Simulation summary

Crystal & System & Theory & Remark & Surface reaction barrier from the adsorbed reactant, E_act [eV] & Transition-state energy relative to the separated reactants [eV] & Barrier for the back reaction of the adsorbed products [eV] & Overall activation energy, largest rise from any state to a later one, with desorption included [eV] \\
\hline
hydroxylated α-cristobalite SiO2(101) with 4.9 single silanols per nm² & reaction O-H* + SiMe3(NMe2) → O-SiMe3* + HNMe2 (first ligand exchange), surface supercell of 1.63 nm² & RPBE//r2SCAN+rVV10 & r2SCAN+rVV10 missed its lab check on barriers & 0.86 & 0.84 & 1.70 & 0.86 \\